HSE06 ΔSCF on r²SCAN+rVV10 geometries run on hydroxylated α-Al2O3(0001) (15.3 bridging OH/nm²), surface O atom (bonded to H and 2 Al, and to Hf of the adsorbate; donating an H bond to O; level with the adsorbate-free surface's top heavy atom; one of 2 alike) beside the adsorbed product of the step O-H* + Hf(MeCp)2Me(OMe) → O-Hf(MeCp)2(OMe)* + CH4, areal coverage of 0.73 per square nanometer (remark: its lab check passed, but had no case like this; the product may have lower forms) finished: core-level O 1s binding energy (from the vacuum level of the adsorbate-free surface, calibrated to one measured line) = 535.71 eV, core-level O 1s binding-energy shift (relative to the substrate's own line) = 1.56 eV
r²SCAN-D4//ωB97X-D3(BJ) run on the gas-phase dissociative ionization e⁻ + GeI → Ge + I⁺ + 2 e⁻ (remark: not checked against measurements; an atom's spin-orbit lowering may be too small) finished: thermochemical threshold energy at 0 K = 13.40 eV
HISS run on beta-trisilicon tetranitride, B–H complex (B_Si–H_i), total magnetic moment 1 μB for q = -1 and 0 μB for q = -2, metastable configuration at q = -1 (remark: it has rearranged away from the named sites; one charge is never the lowest (negative U); the pair isn't bound at some charges; such values missed their lab check) finished: vertical emission energy if radiative (electron capture at charge -1) = 2.88 eV, vertical photoionization energy (electron release from charge -2) = 4.90 eV, vertical emission energy if radiative (hole capture at charge -2) = 1.73 eV, vertical photoionization energy (hole release from charge -1) = 3.74 eV
HISS run on near-interface C dangling bond (top-layer C_Si, three C–C back bonds) in model 4 of polar-face 4H-SiC/SiO2, 0.9 Å into the 4H-SiC from interface 1, the Si face, (0001), of 4H-SiC against SiO2, total charge 0, reaction: C-H → bare C + H in a nearby bond (remark: one path at one site in one model; the products have a lower arrangement; the same calculation in HSE06 missed its lab check) finished: reverse barrier = 1.04 eV, reaction energy (final less initial state) = 3.91 eV
PBEsol on r²SCAN geometries run on In_i in Si-rich a-SiN:H with 13 at.% H, net charge +3, Fermi energy at midgap, cell average over ground-state sites (remark: not checked against measurements; the glass is a bond-switching model) finished: solution energy (against bulk In) = 4.35 eV, solution energy (against a free In atom) = 1.63 eV
r²SCAN run on α-gallium mononitride, F–P complex (FN–PN), charge 0, atom: Ga with 2 N at 1.98 to 1.99 Å, 1 P at 2.28 Å, 1 Ga at 2.51 Å and 1 F at 2.56 Å, 2.3 Å from the defect finished: Bader charge of Ga (ground state) = 0.91 e, change in the Bader charge of Ga (from the perfect crystal) = -0.70 e
HSE06 ΔSCF on r²SCAN geometries run on amorphous In-Ga-Zn-O (In:Ga:Zn = 1:2:1), O atom (of a hydroxyl; neighbours Zn at 1.99 Å (which has 4 O), Zn at 2.03 Å (4 O), Zn at 2.09 Å (4 O); H at 0.967 Å; 0.97 Å from the defect) at interstitial H (charge +1; as a hydroxyl; nearest metals Zn at 2.5 Å, Zn at 2.5 Å, Zn at 2.5 Å, Ga at 3.2 Å and Ga at 3.2 Å) (remark: a learned potential made the glass; without the cell's charged background, about 0.2 eV higher per unit of positive charge) finished: core-level O 1s binding-energy shift (relative to its element's mean in the defect-free film) = 1.70 eV
scalar-relativistic r²SCAN run on neutral Li atom interacting with a neutral Mg atom in vacuum, different orbitals for different spins, lowest state found finished: expectation value of S² (0.05 Å apart) = 3.75, expectation value of S² (0.07 Å apart) = 3.75, expectation value of S² (0.1 Å apart) = 3.75, expectation value of S² (0.125 Å apart) = 3.75, expectation value of S² (0.15 Å apart) = 3.75, expectation value of S² (0.2 Å apart) = 3.75
HSE06 (partly with r²SCAN force constants) + T-matrix and Boltzmann transport run on 3C-carborundum (F-43m, no. 216), Ba substituting for C (BaC), 1E20 defects/cc, defect charge +4, free-carrier scattering off (remark: the same calculation in r2SCAN missed its lab check on dopants that give free carriers; the defect's scattering is probably a little low; from a small supercell, whose images affect the defect strongly) finished: lattice thermal conductivity at 300 K (with only the defect's force-constant change) = 210 W/(m K)
r²SCAN-D4//ωB97X-D3(BJ) run on electron-induced dipolar dissociation of gaseous ZnCl(OAc) into Cl⁻ and Zn(OAc)⁺ (remark: not checked against measurements) finished: thermochemical threshold energy at 0 K = 8.92 eV
PBE0-D3(BJ)//ωB97X-D3(BJ) run on dissociative electron ionisation of an isolated ZrClBr3 molecule giving neutral ZrBr3, Cl⁺ and 2 outgoing electrons (remark: not checked against measurements) finished: thermochemical threshold energy at 0 K = 17.82 eV
r²SCAN run on amorphous InGaZnO4, In atom (bonded to 5 O; 3.89 Å from the defect) at an O vacancy holding one H (charge -1; as H on metal; the missing O was bonded to 1 In, 2 Ga and 1 Zn; nearest metals Ga at 1.8 Å, Ga at 2.1 Å, In at 2.3 Å, Zn at 2.4 Å and In at 3.7 Å) (remark: such values missed their lab check, which had only other elements; a learned potential made the glass; metals trap two of the electrons, and in HSE06 such forms are almost never as stable as charge +1) finished: quadrupole coupling C_Q of ¹¹⁵In = -306 MHz, field-gradient asymmetry η = 0.77
PBEsol ΔSCF on r²SCAN+rVV10 geometries run on SiO2 (amorphous, 4.1 surface OH per nm²), F atom (bonded to Ti; accepting an H bond from O; one of 4 alike) of intact adsorbed TiF4, areal coverage of 0.69 per square nanometer (remark: not checked against measurements; one small patch, and a learned potential made the glass; the surface is metastable, as it has a lower form) finished: core-level F 1s binding-energy shift (relative to F bonded to Ti in gaseous TiF4) = -2.34 eV
RPBE run on Ti substituting for Al at the Σ3 (111)[1-10] symmetric tilt grain boundary in NiAl with the CsCl structure, areal solute density 1/0.57 nm⁻² (remark: not checked against measurements) finished: segregation energy from a substitutional site in bulk NiAl (negative if bound) (most stable site) = -0.29 eV
ωB97M-V//ωB97X-D3(BJ) run on gas-phase reaction MoCl5 + Si(OCH3)(OSiH3)3 → Mo(CH3O)Cl4 + SiCl(OSiH3)3, second reactant: a molecular model of a methoxy group; surface modeled: silica finished: Eckart tunneling factor at the highest transition state (100 °C) = 1, Eckart tunneling factor at the highest transition state (200 °C) = 1, Eckart tunneling factor at the highest transition state (300 °C) = 1, Eckart tunneling factor at the highest transition state (400 °C) = 1
transition-state theory on HSE06-D3(BJ)//r²SCAN+rVV10 run on otherwise hydrogen-covered silicon (001)-(2×1) surface with SB steps in the nonrebonded configuration, reaction SiH3Cl(g) → SiH3* + Cl* (dissociative adsorption) at two neighbouring atoms of a step's edge (bare Si and bare Si), 4.73 nm² slab cell (remark: r2SCAN+rVV10 missed its lab check on barriers; a spin crossing wasn't calculated) finished: log10 of the rate constant of crossing the barrier in s⁻¹ (from the adsorbed state, 800 °C) = 10.4, log10 of the rate constant of crossing the barrier in s⁻¹ (from the adsorbed state, 1000 °C) = 10.6